Computed values

r²SCAN+rVV10 predicts that MgRuGe (Pnma) has a shear modulus G of 54 GPa and a Young's modulus E of 143 GPa.
r2SCAN meta-GGA predicts that Zr$_8$C$_3$N$_2$ (C2/m) has a ρ of 6.47 g cm⁻³, an E$_{compound}$ − E$_{competing}$ phases of 27 meV per atom, an E$_{coh}$ per atom of 7.14 eV per atom and a N(E$_F$) of 0.36 per eV per atom.
HSEsol gives Ag16BiAl15Te8Se24 (P1) a magnetization M of 0.00 μB/atom.
r2SCAN meta-GGA predicts that PtTi$_3$N$_2$ (10$\bar{1}$0) (P6$_3$/mmc) has a r2SCAN molecular adsorption energy of H$_2$O of -0.88 eV.
HSE06+D3 gives Bi$_{10}$Se$_3$ (R$\bar{3}$m) a magnetization M of 0.00 μB/atom.
r2SCAN meta-GGA predicts that HfAl2 (Fd-3m) (no spin) has a theoretical band-gap energy of 0.00 eV.
r2SCAN meta-GGA predicts that Sr$_2$Mg$_7$ (01$\bar{1}$5) (R$\bar{3}$m) has a specific surface energy of 0.71 J/m2.
r2SCAN meta-GGA gives ScMnPt2 (Pmmm) a magnetization M of 0.00 μB/atom.
HSE06 hybrid DFT predicts that MgCd$_2$Se$_3$ (Cmc2$_1$) has a theoretical band-gap energy of 2.28 eV.
HSE06 hybrid DFT predicts that Sc$_3$MoN$_4$ (P2/c) has a theoretical band-gap energy of 1.25 eV.
DD-r²SCANH with spin-orbit coupling gives K$_3$NaW$_2$O$_8$ (C2/c) an E$_g$^dir − E$_g$ (DD-r2SCANH) of 0.00 eV.
r²SCAN+rVV10 gives Gd$_3$InO$_6$ (R$\bar{3}$) a particle elongation (Gibbs–Wulff construction) of 1, an equilibrium crystal shape (ECS) flatness of 1.05, a percentage of total facet area from the dominant form in the equilibrium morphology of 33 %, an area-averaged γ of the equilibrium crystal shape (ECS) of 1.45 J/m2, a formation energy of a 5 nm nanoparticle of -3.128 eV per atom and a sphericity of the Wulff shape of 0.94.